According to HSE, the Ti5PtZn2 (100) surface (I4/mmm, tetragonal) (9.5 Å film) has a work function of 4.1 eV.
According to SevenNet-l3i5 (machine-learned potential), Rh2Co3Ru (P-1, triclinic) (remark: doubtful: it relaxed to a cell whose proportions differ from the given one's by over 8%) has a shear modulus (Hill average) of 63.88 GPa, a Young's modulus (Hill average) of 176.6 GPa, a Poisson's ratio (Hill average) of 0.383, a longitudinal speed of sound in a polycrystal of 5.612 km/s, a transverse speed of sound in a polycrystal of 2.448 km/s and an elastic Debye temperature of 354.1 K.
At the rev-vdW-DF2 level, a sheet of TaSnS4 (C2/m) (3 layers) shows a density of states within about 0.2 eV of the Fermi level of 0.395 states/eV per atom.
At the HSEsol level, a (10-10) film of Fe3Ga (about 13 Å thick) shows a theoretical band gap of 0.0 eV.
According to BEEF-vdW, a sheet of Cu2ZrS3 (P21/m, monoclinic) (2 layers) (remark: doubtful: the cells may differ in a second way, such as a distortion that only some of them made, so their differences needn't come from the stated change) has an ionization energy of 5.5 eV.
According to r²SCAN, aluminum replacing iron (Al_Fe) in β-FeB4O7 (1 in 4) (remark: doubtful: the run may have ended in a false, metastable or unconverged electronic or spin state) has a largest spin moment on one atom of 3.254 μB.
At the r²SCAN level, the AgF2H (11-20) surface (R-3m, rhombohedral) (7.4 Å film) shows a surface energy of 0.2 J/m2.
At the HSE03 level, VSn2PtS7Te (Cm, monoclinic) shows a largest spin moment on one atom of 1.832 μB.
At the GGA-PBEsol level, CaNi4Ge6 (I-42m, tetragonal) (remark: without LO-TO splitting) shows a highest zone-center phonon frequency of 312 cm-1.
At the SevenNet-l3i5 (machine-learned potential) level, Cs2AgCuCl6 (I4/mmm, tetragonal) shows an elastic constant C44 of 7.39 GPa, a highest zone-centre vibration of the computed cell of 299.8 cm⁻¹, a Poisson's ratio (Hill average) of 0.305, a longitudinal speed of sound in a polycrystal of 2.498 km/s, a transverse speed of sound in a polycrystal of 1.324 km/s and an elastic Debye temperature of 142.6 K.
According to r²SCAN, Ag2SiSeTe2 (Cmc21, orthorhombic) has a mean electron effective mass of 0.13 m_e.
At the OFR2 level, arsenic replacing vanadium (As_V) in A15 V3Au (1 in 24) (remark: doubtful: it includes the strain energy of another functional's geometry) shows a substitution energy of 0.2 eV.
According to r²SCAN, the InBiTe2 (11-20) surface (R-3m, rhombohedral) (6.7 Å film) (remark: doubtful) has a work function of 4.2 eV.
According to EAM (force field), FePt3Ni4 (Immm, orthorhombic) has a shear modulus (Hill average) of 55.73 GPa, a Young's modulus (Hill average) of 153.1 GPa, a Poisson's ratio (Hill average) of 0.374, a longitudinal speed of sound in a polycrystal of 4.286 km/s, a transverse speed of sound in a polycrystal of 1.925 km/s and an elastic Debye temperature of 281.7 K.
According to MS-B86bl, the (110) surface of SrSnS2 (Pmn21) (11.7 Å film) (remark: doubtful: it includes the strain energy of another functional's geometry) has a surface energy of 0.6 J/m2.
According to PET-OMat-S (machine-learned potential), CuBS2 (P21) has a formation energy of -0.3 eV/atom.
At the r²SCAN level, a neutral niobium vacancy (V_Nb) in KBa3Nb4O12 (P4/mmm, tetragonal) (40-atom cell) shows a mean outward shift of the defect site's first shell of neighbours of 0.217 Å and a largest shift of a host atom of 0.292 Å.
At the r²SCAN level, the CrCo5 (100) surface (C2/m, monoclinic) (11.0 Å film) (remark: doubtful) shows a surface energy of 2.6 J/m2.
At the HSE level, CaLaPdCu (Pm) shows a density of states within about 0.4 eV of the Fermi level of 0.560 states/eV per atom.
According to PET-OMAD-S (machine-learned potential), RhAsSe (P213) has a volume of 17 Å³/atom.
According to GGA-PBEsol, gallium replacing boron (Ga_B) in Ni2B (I4/mcm, tetragonal) (1 in 8) has a density of states within about 0.4 eV of the Fermi level of 0.690 states/eV per atom.
At the HSE level, bromine replacing selenium (Br_Se) in Cd6S5Se (P2/m, monoclinic) (1 in 4) shows a substitution energy of -0.2 eV.
According to HSE, the Zr5Fe4Rh (110) surface (P4/mmm, tetragonal) (8.9 Å film) (remark: doubtful: it includes the strain energy of another functional's geometry) has a surface energy of 1.6 J/m2.
At the SevenNet-0 (machine-learned potential) level, the (010) surface of BaSrCrO4 (P21/m) (11.5 Å film) shows a surface energy of 0.4 J/m2.
At the SevenNet-l3i5 (machine-learned potential) level, a neutral vanadium vacancy (Vac_V) (site 3 of 3) in TiNb2V3N6 (P1, triclinic) (36-atom cell, from the pure elements) shows a formation energy of 1.1 eV.
As measured, Ga0.5In0.5As (alloy) has a band gap of 0.8 eV (polycrystal, 100 K, direct, n = 5e16 to 2.5e18 cm-3, photoconductivity). At the evGW0@r2SCAN level, aluminum replacing indium (Al_In) (site 1 of 2) in InGaAs2 (Pmm2, orthorhombic) (1 in 6) shows a theoretical widest gap near the Fermi level of 0.961 eV and a theoretical gap between filled and empty levels of 0.961 eV.
At the GGA-PBEsol level, a (010) film of NaGaO2 (about 7 Å thick, with Cu for the outermost Na) shows an ionization energy of 5.7 eV.
At the GGA-PBEsol level, phosphorus replacing sulfur (P_S) (site 3 of 3) in TiSnS2Se2 (Cm, monoclinic) (1 in 12) shows a substitution energy of 1.4 eV.
According to GGA-PBEsol, Y3Cu4Si2Ge2 (Cm, monoclinic) has a volume of 17 Å³/atom.
As measured, undoped Gd2S3 (phase not stated) has a band gap of 2.55 eV. At the r2SCANh level, Se substituting for S (site 3 of 3) in Gd2S3 (Pnma) (1 in 24) shows a theoretical widest gap near the Fermi level of 1.164 eV, a theoretical gap between filled and empty levels of 1.164 eV, a net spin moment of the cell of 112 μB and a largest spin moment on one atom of 7.019 μB.
At the r²SCAN level, the InGaAl3As5 (010) surface (Cm, monoclinic) (8.1 Å film) shows a surface energy of 0.7 J/m2.
At the HSE06+D3(BJ) level, a sheet of Ag2RuBr6 (R-3, rhombohedral) (1 layer) shows a largest spin moment on one atom of 1.637 μB.